Relaxed structures from a DFT study of these cases:
- an O vacancy with 2 N in place of 2 O beside it near the interface of amorphous HfO2 on amorphous Al2O3
- an O vacancy near the interface of amorphous HfO2 on amorphous Al2O3

They can include metastable forms and reference structures, such as a clean host or a free molecule. Learned potentials proposed many of the starting structures, and made any amorphous part.

A periodic cell (Al52Hf40N2O155, charge +5, net moment 1 μB), relaxed in r2SCAN:
249
Lattice="11 0 0 0 11 0 0 0 23.3476" pbc="T T T"
Al 3.318 7.109 0
O 0.766 4.461 0.11
Hf 0.098 6.508 0.158
Hf 1.186 9.405 0.347
Hf 4.679 2.228 0.428
O 9.686 3.093 0.488
O 3.773 5.391 0.517
O 2.429 0.075 0.595
O 7.15 7.237 0.607
Hf 8.191 1.861 0.802
Hf 8.138 8.897 1.037
Hf 4.508 9.938 0.962
O 10.16 8.213 1.119
O 1.81 7.522 1.173
O 4.438 7.754 1.325
O 8.575 10.981 1.431
O 7.543 4.942 1.454
O 0.923 1.824 1.64
Hf 5.444 5.731 1.69
O 6.344 9.767 1.662
O 5.105 3.697 1.94
O 4.463 1.077 2.03
Hf 0.117 3.677 2.045
O 10.333 5.738 2.044
O 0.97 9.665 2.406
Hf 2.257 0.559 2.726
O 7.152 1.831 2.737
O 1.781 4.233 2.825
O 3.54 9.851 2.769
Hf 3.035 7.9 3.03
Hf 8.498 5.278 3.148
Hf 10.816 7.939 3.09
O 8.42 8.976 3.09
Hf 7.363 10.841 3.197
O 9.567 3.494 3.437
O 4.122 6.242 3.409
O 6.705 6.456 3.413
Hf 5.14 2.49 3.611
O 1.431 6.879 3.584
O 3.295 1.768 4.055
O 9.397 6.89 4.216
O 8.88 0.486 4.371
O 1.097 0.738 4.357
O 7.211 4.186 4.386
Hf 2.494 5.065 4.414
O 4.443 4.103 4.512
O 6.184 9.808 4.521
Hf 7.367 8.04 4.638
Hf 8.325 2.484 4.834
O 10.851 8.912 4.894
O 6.34 1.721 5.22
Hf 5.669 5.593 5.186
O 3.071 8.321 5.189
Hf 10.613 10.882 5.304
O 1.653 3.54 5.514
O 5.624 7.612 5.634
O 1.212 6.026 5.853
O 8.46 9.064 5.947
Hf 2.419 1.619 5.976
O 10.171 1.917 5.951
Hf 4.662 9.403 5.954
O 4.05 0.299 6.074
O 7.854 6.478 6.054
Hf 9.973 7.449 6.239
O 3.808 5.74 6.283
O 4.044 2.767 6.737
O 8.216 3.211 6.741
O 1.318 10.989 6.751
O 10.034 5.513 6.865
Hf 2.486 7.257 6.872
Hf 0.716 4.343 7.113
O 6.1 4.983 7.092
Hf 5.556 1.385 7.152
O 9.877 10.624 7.33
O 0.672 8.141 7.385
Hf 8.112 5.072 7.46
O 5.864 10.154 7.567
O 7.671 0.893 7.743
Hf 7.944 9.841 7.75
Hf 9.494 1.746 7.765
O 1.482 2.48 7.817
O 3.587 8.789 7.811
Hf 4.354 4.38 7.899
O 9.009 7.99 8.053
O 2.157 5.363 8.17
Hf 0.615 9.963 8.299
O 10.094 3.545 8.457
O 5.821 2.891 8.616
O 3.932 0.99 8.705
O 10.814 0.852 9.347
O 8.581 5.689 9.387
Hf 4.234 10.103 9.356
O 4.352 5.876 9.494
O 3.374 3.441 9.562
Hf 1.949 1.736 9.657
O 2.06 10.513 9.665
O 8.567 9.945 9.759
Hf 9.408 7.67 9.969
O 5.799 8.656 9.967
O 0.069 8.859 10.036
Hf 9.998 4.494 10.199
Hf 2.401 5.258 10.202
O 5.736 0.265 10.438
Hf 4.996 2.262 10.356
O 2.322 7.276 10.441
O 1.079 3.704 10.628
Hf 4.535 7.326 10.839
O 9.508 2.566 11.089
O 10.52 6.297 11.062
Hf 7.055 9.902 11.128
Hf 10.094 0.456 11.225
O 3.321 1.447 11.186
O 3.656 9.214 11.186
O 8.174 8.012 11.424
Hf 1.598 8.95 11.431
O 5.21 3.677 11.626
O 0.902 1.414 11.765
O 8.138 0.494 11.921
O 5.968 6.541 12.132
N 9.936 3.401 12.158
O 3.447 5.771 12.166
Al 0.835 3.209 12.318
O 10.865 9.992 12.327
Al 5.159 5.024 12.714
Al 2.662 1.169 12.769
Al 10.76 6.307 12.798
Al 7.379 7.382 12.885
O 1.103 7.511 12.947
O 6.76 9.146 13.021
O 8.939 3.337 13.174
O 0.783 4.888 13.152
O 2.137 10.402 13.249
O 8.969 6.244 13.331
Al 8.164 1.51 13.378
O 2.172 2.836 13.442
O 4.294 0.651 13.564
O 6.673 2.644 13.562
Al 2.584 6.631 13.556
O 9.898 1.052 13.73
N 6.524 4.092 13.877
O 3.623 8.083 13.907
Al 8.257 4.774 14.048
Al 0.366 10.63 13.956
Al 3.684 9.965 14.229
Al 5.564 1.51 14.389
O 4.664 5.629 14.427
O 7.046 0.507 14.511
Al 1.61 4.099 14.726
O 6.849 7.16 14.686
Al 6.841 9.759 14.662
Al 4.963 7.414 14.961
O 1.014 1.014 15.051
Al 10.566 2 15.125
O 2.165 5.798 15.089
O 10.742 9.625 15.247
O 10.872 3.733 15.313
O 5.22 9.392 15.257
Al 5.411 4.35 15.39
O 8.18 9.185 15.646
O 5.079 2.59 15.712
O 8.473 5.021 15.788
O 3.289 10.824 15.762
Al 8.199 7.381 15.925
O 2.419 3.168 16.033
Al 2.393 1.314 16.095
O 9.969 7.021 16.102
O 9.598 1.225 16.326
Al 10.274 5.133 16.439
Al 9.302 10.377 16.426
Al 0.054 8.399 16.513
O 4.319 7.176 16.602
Al 2.392 6.24 16.838
O 5.899 4.855 17.006
O 1.642 7.883 17.133
Al 4.37 10.208 17.08
O 0.782 5.457 17.295
Al 5.542 2.218 17.43
O 7.258 2.799 17.431
Al 7.687 4.645 17.407
O 7.387 7.056 17.466
O 5.446 0.526 17.63
Al 8.537 1.627 17.654
O 10.334 9.611 17.654
O 8.052 10.947 17.664
O 2.676 1.517 17.783
Al 2.593 3.357 17.829
Al 5.618 7.474 17.781
O 9.603 4.374 17.939
O 3.252 5.116 17.953
O 5.526 9.173 17.975
O 2.945 10.027 18.181
O 4.453 3.103 18.545
Al 4.954 4.905 18.575
Al 2.122 8.612 18.691
Al 6.77 10.264 18.666
O 1.18 3.475 18.918
Al 0.21 4.996 19.004
O 7.651 5.104 19.141
O 9.177 2.059 19.193
O 5.37 6.537 19.212
Al 10.705 10.331 19.243
Al 2.712 0.453 19.28
Al 8.008 6.965 19.311
O 0.869 0.606 19.464
O 9.73 6.906 19.482
O 7.575 8.821 19.489
Al 8.848 3.836 19.65
O 0.713 8.968 19.686
O 1.141 6.236 19.912
O 3.101 7.869 19.919
O 6.732 0.404 20.133
Al 0.99 2.247 20.184
O 2.736 1.928 20.341
O 5.376 4.408 20.345
Al 3.97 3.146 20.447
Al 0.023 7.531 20.432
O 9.473 10.766 20.392
O 10.327 4.234 20.53
O 3.817 10.589 20.515
Al 8.288 1.26 20.571
Al 2.705 6.269 20.755
O 7.877 3.047 20.933
Al 5.737 6.077 21.026
O 2.979 4.489 21.11
O 7.312 6.946 21.095
Al 4 8.843 21.142
Al 7.263 8.718 21.214
Al 5.302 0.265 21.269
O 5.086 2.203 21.45
O 5.674 9.342 21.583
Al 6.388 3.467 21.681
O 4.33 6.939 21.727
O 0.455 2.35 21.888
O 0.123 8.061 22.143
Al 9.588 10.619 22.132
O 8.534 1.007 22.334
Al 10.4 3.828 22.31
O 1.956 6.299 22.404
O 8.453 9.282 22.403
O 6.337 5.082 22.485
O 9.488 5.527 22.682
O 3.119 8.922 22.781
Al 2.518 4.502 22.885
O 0.134 10.912 22.884
O 5.12 0.354 23.036
Al 1.334 1.458 23.248
O 2.808 2.73 23.227
Al 7.807 5.78 23.186
O 6.615 2.675 23.323

A periodic cell (Al52Hf40N2O155, charge +5, net moment 1 μB), relaxed in r2SCAN:
249
Lattice="11 0 0 0 11 0 0 0 23.3476" pbc="T T T"
Al 3.318 7.13 0.009
O 0.753 4.473 0.123
Hf 0.088 6.516 0.198
Hf 1.185 9.42 0.345
Hf 4.67 2.239 0.425
O 9.669 3.104 0.515
O 3.772 5.41 0.523
O 2.417 0.091 0.599
O 7.156 7.228 0.653
Hf 8.169 1.868 0.808
Hf 8.118 8.914 1.048
Hf 4.507 9.963 0.99
O 10.138 8.222 1.145
O 1.814 7.548 1.17
O 4.431 7.777 1.341
O 7.514 4.921 1.511
O 8.58 10.996 1.457
O 0.916 1.839 1.653
Hf 5.418 5.745 1.729
O 6.342 9.789 1.695
O 5.079 3.702 1.948
O 4.436 1.079 2.019
O 10.279 5.698 2.043
Hf 0.085 3.682 2.071
O 0.955 9.709 2.408
Hf 2.247 0.578 2.734
O 7.094 1.823 2.695
O 1.775 4.289 2.774
O 3.519 9.865 2.792
Hf 2.986 7.922 3.038
Hf 10.763 8.062 3.131
O 8.426 9.002 3.112
Hf 8.502 5.278 3.193
Hf 7.385 10.878 3.236
O 4.076 6.26 3.408
O 9.579 3.497 3.517
O 6.682 6.442 3.451
Hf 5.153 2.486 3.606
O 1.35 6.958 3.577
O 3.323 1.767 4.055
O 9.379 6.924 4.231
O 8.895 0.554 4.412
O 1.108 0.766 4.39
Hf 2.525 5.047 4.372
O 4.488 4.127 4.509
O 7.271 4.212 4.51
O 6.171 9.821 4.534
Hf 7.327 8.059 4.633
O 10.78 9.009 4.935
Hf 8.368 2.515 4.993
O 6.378 1.733 5.221
O 3.042 8.3 5.215
Hf 5.687 5.593 5.259
O 1.692 3.49 5.424
Hf 10.613 10.993 5.395
O 5.586 7.609 5.635
O 1.286 5.971 5.796
Hf 2.458 1.614 5.981
O 8.395 9.067 5.996
Hf 4.628 9.378 5.973
O 4.079 0.29 6.071
O 10.174 1.96 6.12
O 7.81 6.516 6.051
Hf 9.918 7.509 6.235
O 3.808 5.685 6.397
O 4.111 2.759 6.712
O 10.046 5.561 6.812
O 1.358 10.982 6.783
O 8.215 3.236 6.909
Hf 2.464 7.208 6.9
Hf 0.731 4.308 6.997
Hf 5.579 1.353 7.14
O 6.127 4.99 7.16
O 0.639 8.102 7.349
O 9.877 10.605 7.396
Hf 8.138 5.127 7.462
O 7.654 0.863 7.637
O 5.842 10.13 7.608
O 1.632 2.519 7.778
O 3.568 8.766 7.822
Hf 7.933 9.837 7.792
Hf 4.411 4.316 7.945
Hf 9.441 1.748 8.021
O 8.947 7.933 8.111
O 1.88 5.438 8.28
Hf 0.655 9.923 8.3
O 10.323 3.633 8.379
O 5.817 2.846 8.639
O 3.926 0.97 8.721
O 0.001 0.788 9.279
O 8.555 5.521 9.436
Hf 4.264 10.077 9.363
O 4.306 5.87 9.47
Hf 1.987 1.693 9.608
O 3.378 3.459 9.611
O 2.105 10.423 9.694
O 8.635 10.171 9.783
Hf 9.505 7.466 9.946
O 5.856 8.649 9.973
O 0.092 8.735 10.003
O 9.078 2.265 10.128
Hf 9.83 4.138 10.205
Hf 2.399 5.258 10.228
Hf 5.017 2.23 10.388
O 5.756 0.249 10.458
O 2.369 7.28 10.463
O 0.978 3.712 10.561
Hf 4.556 7.321 10.835
O 10.646 6.03 10.897
Hf 10.024 0.517 11.106
Hf 7.124 9.923 11.111
O 3.318 1.433 11.188
O 3.714 9.197 11.212
O 8.262 7.971 11.321
Hf 1.609 8.977 11.407
O 5.256 3.662 11.632
O 0.856 1.437 11.686
O 8.142 0.529 11.984
O 6.006 6.531 12.113
O 3.476 5.753 12.161
O 10.855 10.044 12.232
Al 0.846 3.17 12.277
N 9.954 3.476 12.338
Al 5.186 5.017 12.714
Al 10.785 6.207 12.659
Al 2.686 1.149 12.777
Al 7.459 7.359 12.82
O 1.046 7.475 12.867
O 6.937 9.123 12.982
O 0.875 4.871 13.094
O 9.009 6.18 13.214
O 2.131 10.401 13.233
O 8.981 3.331 13.281
O 2.175 2.801 13.417
Al 8.187 1.471 13.461
Al 2.528 6.61 13.511
O 4.3 0.644 13.574
O 6.707 2.623 13.593
O 9.917 1.041 13.781
N 6.534 4.069 13.892
O 3.557 8.046 13.885
Al 0.324 10.647 13.899
Al 8.23 4.812 14.067
Al 3.694 9.927 14.223
Al 5.576 1.491 14.408
O 4.7 5.618 14.419
O 7.048 0.48 14.552
O 6.932 7.102 14.63
Al 6.883 9.721 14.625
Al 1.641 4.077 14.707
Al 4.958 7.406 14.909
O 1.046 1 15.048
Al 10.609 2.004 15.149
O 2.173 5.783 15.066
O 5.255 9.299 15.085
O 10.735 9.637 15.215
O 10.91 3.745 15.302
Al 5.418 4.339 15.398
O 5.097 2.575 15.729
O 8.183 9.182 15.671
O 8.496 5.031 15.793
O 3.347 10.799 15.778
Al 8.212 7.383 15.925
O 2.451 3.151 16.018
Al 2.419 1.297 16.092
O 9.98 7.031 16.092
O 9.63 1.244 16.352
Al 10.296 5.145 16.432
Al 9.305 10.393 16.425
Al 0.062 8.419 16.486
O 4.322 7.168 16.563
Al 2.41 6.255 16.812
O 5.904 4.845 17.011
O 1.647 7.898 17.124
Al 4.304 10.278 17.201
O 0.798 5.476 17.288
O 7.276 2.812 17.444
Al 7.698 4.663 17.413
Al 5.559 2.244 17.457
O 7.377 7.055 17.452
O 10.353 9.632 17.641
O 5.437 0.554 17.702
Al 8.56 1.647 17.669
O 8.052 10.973 17.657
O 2.683 1.508 17.786
Al 2.602 3.359 17.821
Al 5.605 7.487 17.751
O 9.618 4.394 17.942
O 3.256 5.122 17.93
O 5.513 9.195 17.918
O 2.879 10.044 18.23
O 4.445 3.117 18.556
Al 4.948 4.923 18.577
Al 6.759 10.293 18.649
Al 2.079 8.6 18.711
O 1.183 3.487 18.901
Al 0.222 5.013 18.994
O 7.654 5.117 19.144
O 9.192 2.075 19.211
O 5.36 6.56 19.194
Al 10.688 10.345 19.247
Al 2.667 0.48 19.323
Al 7.99 6.985 19.306
O 0.836 0.636 19.482
O 9.711 6.926 19.491
O 7.558 8.851 19.459
Al 8.855 3.857 19.661
O 0.682 8.978 19.709
O 1.133 6.261 19.912
O 3.088 7.888 19.93
O 6.731 0.42 20.138
Al 0.952 2.288 20.195
O 2.703 1.961 20.356
O 5.362 4.435 20.35
O 9.454 10.768 20.398
Al 3.953 3.168 20.457
O 10.345 4.236 20.536
Al 10.997 7.537 20.456
O 3.803 10.618 20.525
Al 8.283 1.275 20.579
Al 2.694 6.289 20.772
O 7.872 3.062 20.933
Al 5.738 6.104 21.03
O 2.964 4.509 21.12
O 7.291 6.989 21.063
Al 3.99 8.865 21.149
Al 7.256 8.752 21.191
Al 5.298 0.283 21.272
O 5.075 2.221 21.448
O 5.666 9.365 21.564
Al 6.383 3.49 21.678
O 4.324 6.957 21.731
O 0.434 2.362 21.908
Al 9.575 10.627 22.139
O 0.103 8.063 22.168
O 8.523 1.017 22.342
Al 10.391 3.844 22.331
O 1.946 6.314 22.419
O 8.428 9.297 22.414
O 6.361 5.106 22.478
O 9.476 5.532 22.699
O 3.118 8.944 22.786
Al 2.506 4.52 22.9
O 0.122 10.92 22.886
O 5.124 0.363 23.041
O 2.799 2.746 23.231
Al 1.324 1.475 23.259
O 6.603 2.698 23.318
Al 7.809 5.752 23.26

A periodic cell (Al52Hf40N2O155, charge +6, net moment 2 μB), relaxed in r2SCAN:
249
Lattice="11 0 0 0 11 0 0 0 23.3476" pbc="T T T"
Al 3.305 7.126 0.009
O 0.75 4.471 0.13
Hf 0.083 6.512 0.2
Hf 1.181 9.415 0.342
Hf 4.667 2.245 0.428
O 9.671 3.107 0.532
O 3.766 5.411 0.524
O 2.419 0.089 0.599
O 7.146 7.227 0.662
Hf 8.169 1.873 0.819
Hf 4.511 9.962 0.979
O 10.135 8.22 1.149
Hf 8.115 8.912 1.055
O 1.809 7.543 1.171
O 4.428 7.777 1.332
O 7.525 4.923 1.505
O 8.571 10.996 1.462
O 0.913 1.831 1.66
Hf 5.432 5.751 1.702
O 6.338 9.787 1.701
O 5.089 3.709 1.944
O 4.451 1.083 2.019
Hf 0.091 3.677 2.073
O 10.291 5.706 2.052
O 0.967 9.697 2.411
Hf 2.249 0.568 2.727
O 7.112 1.837 2.716
O 1.795 4.29 2.74
O 3.533 9.868 2.786
Hf 3.001 7.929 3.024
Hf 10.784 8.039 3.121
O 8.421 9.005 3.117
Hf 8.506 5.28 3.188
Hf 7.381 10.879 3.234
O 4.097 6.271 3.413
O 6.688 6.449 3.445
O 9.583 3.502 3.522
Hf 5.155 2.491 3.595
O 1.378 6.941 3.569
O 3.325 1.762 4.042
O 9.388 6.922 4.226
Hf 2.522 5.063 4.336
O 8.899 0.549 4.408
O 1.111 0.754 4.387
O 4.474 4.127 4.498
O 7.274 4.225 4.518
O 6.173 9.827 4.547
Hf 7.327 8.063 4.63
O 10.804 8.992 4.929
Hf 8.366 2.512 4.976
O 6.372 1.745 5.217
Hf 5.67 5.597 5.225
O 3.045 8.316 5.208
O 1.687 3.497 5.38
Hf 10.612 10.976 5.379
O 5.586 7.612 5.64
O 1.272 5.986 5.777
Hf 2.462 1.618 5.948
O 8.417 9.082 5.978
Hf 4.633 9.385 5.973
O 4.082 0.298 6.074
O 10.182 1.95 6.105
O 7.823 6.541 6.053
Hf 9.924 7.502 6.215
O 3.795 5.69 6.387
O 4.117 2.764 6.701
O 10.044 5.556 6.82
O 1.372 10.996 6.787
O 8.23 3.232 6.904
Hf 0.735 4.319 6.941
Hf 2.466 7.221 6.874
Hf 5.58 1.362 7.127
O 6.119 4.992 7.134
Hf 8.119 5.126 7.434
O 0.635 8.096 7.363
O 9.894 10.607 7.398
O 7.657 0.859 7.576
O 5.835 10.137 7.623
O 1.664 2.549 7.738
O 3.551 8.779 7.826
Hf 7.928 9.839 7.767
Hf 4.41 4.32 7.928
Hf 9.442 1.719 7.984
O 8.95 7.948 8.097
O 10.37 3.591 8.34
O 1.864 5.447 8.254
Hf 0.678 9.921 8.288
O 3.909 0.976 8.732
O 5.811 2.843 8.652
O 0.034 0.809 9.28
O 8.599 5.482 9.405
Hf 4.256 10.075 9.373
Hf 2.008 1.708 9.534
O 4.287 5.888 9.459
O 3.385 3.485 9.599
O 2.111 10.418 9.714
O 8.609 10.261 9.751
Hf 9.572 7.416 9.871
O 5.845 8.662 9.973
O 0.079 8.771 10.011
O 9.084 2.267 10.114
Hf 9.883 4.092 10.118
Hf 2.369 5.297 10.178
Hf 4.987 2.242 10.398
O 5.725 0.259 10.494
O 1.014 3.663 10.534
O 2.373 7.306 10.469
O 10.789 5.967 10.765
Hf 4.555 7.318 10.839
Hf 10.006 0.509 11.07
Hf 7.127 9.925 11.079
O 3.238 1.486 11.196
O 8.291 7.973 11.18
O 3.724 9.198 11.256
Hf 1.606 9.003 11.413
O 5.244 3.633 11.688
O 0.722 1.499 11.851
O 8.144 0.531 11.99
O 6.046 6.533 12.085
O 3.499 5.784 12.18
O 10.821 10.078 12.249
Al 0.958 3.234 12.261
N 9.911 3.534 12.372
Al 10.802 6.186 12.534
Al 5.209 5.038 12.716
Al 7.568 7.34 12.7
Al 2.661 1.17 12.799
O 0.961 7.491 12.805
O 0.961 4.922 13.043
O 9.084 6.105 12.98
O 7.072 9.077 12.953
O 9.019 3.46 13.226
O 2.107 10.421 13.221
O 2.237 2.846 13.435
Al 8.122 1.377 13.508
Al 2.377 6.546 13.456
O 4.265 0.666 13.582
O 6.777 2.645 13.676
O 9.82 1.097 13.914
N 6.568 4.092 13.912
O 3.288 8.043 13.947
Al 0.298 10.669 13.903
Al 8.1 5.156 14.171
Al 3.645 9.917 14.193
Al 5.541 1.526 14.403
O 4.799 5.688 14.446
O 6.945 0.43 14.536
O 7.351 6.85 14.509
Al 6.863 9.671 14.575
Al 1.69 4.047 14.753
O 5.239 9.12 14.881
O 1.068 1.004 15.03
Al 4.612 7.409 14.951
O 2.219 5.747 15.074
Al 10.626 1.997 15.235
O 10.72 9.657 15.233
O 10.955 3.733 15.28
Al 5.452 4.359 15.419
O 5.108 2.595 15.746
O 8.146 9.196 15.669
O 8.568 4.905 15.838
O 3.401 10.768 15.786
Al 8.273 7.43 15.953
Al 2.437 1.266 16.103
O 2.476 3.111 16.051
O 10.006 7.015 16.1
Al 10.312 5.105 16.447
O 9.723 1.228 16.48
Al 0.064 8.42 16.494
Al 9.299 10.394 16.451
O 4.227 7.162 16.635
Al 2.4 6.235 16.847
O 5.921 4.843 17.036
O 1.626 7.878 17.142
O 0.815 5.438 17.287
Al 4.247 10.344 17.301
Al 7.722 4.634 17.431
O 7.36 7.067 17.419
Al 5.574 2.258 17.482
O 7.293 2.8 17.475
Al 8.579 1.64 17.722
Al 5.596 7.501 17.745
O 10.327 9.6 17.66
O 8.031 10.979 17.655
O 5.425 0.578 17.772
O 2.712 1.462 17.8
O 5.504 9.218 17.818
Al 2.631 3.327 17.85
O 9.658 4.381 17.99
O 3.259 5.103 17.958
O 2.822 10.031 18.264
O 4.45 3.114 18.578
Al 4.957 4.93 18.601
Al 6.733 10.306 18.645
Al 2.05 8.569 18.733
O 1.199 3.455 18.904
Al 0.245 4.973 18.997
O 7.663 5.118 19.146
O 5.386 6.575 19.195
O 9.2 2.078 19.261
Al 7.95 6.985 19.313
Al 10.673 10.331 19.262
Al 2.636 0.467 19.366
O 0.814 0.632 19.499
O 9.664 6.977 19.51
O 7.475 8.842 19.454
Al 8.868 3.867 19.694
O 0.672 8.974 19.735
O 1.113 6.267 19.898
O 3.09 7.873 19.93
O 6.73 0.418 20.154
Al 0.932 2.283 20.215
O 2.691 1.954 20.377
O 5.358 4.448 20.365
O 9.43 10.749 20.403
Al 3.942 3.165 20.473
Al 10.967 7.534 20.467
O 3.808 10.608 20.522
Al 8.274 1.279 20.607
O 10.371 4.231 20.553
Al 2.674 6.282 20.773
O 7.874 3.08 20.96
O 2.95 4.507 21.121
Al 5.726 6.111 21.053
O 7.282 6.987 21.088
Al 7.239 8.755 21.201
Al 3.983 8.854 21.159
Al 5.295 0.283 21.28
O 5.074 2.227 21.455
O 5.652 9.362 21.595
Al 6.377 3.498 21.696
O 4.311 6.958 21.738
O 0.424 2.353 21.926
Al 9.57 10.619 22.145
O 0.094 8.06 22.177
Al 10.391 3.839 22.348
O 8.53 1.017 22.357
O 1.934 6.31 22.417
O 8.418 9.294 22.42
O 6.337 5.112 22.507
O 9.473 5.528 22.698
O 3.102 8.941 22.784
Al 2.5 4.517 22.907
O 0.119 10.914 22.888
O 5.122 0.371 23.043
O 2.794 2.745 23.234
Al 1.322 1.47 23.266
O 6.603 2.696 23.326
Al 7.808 5.762 23.251
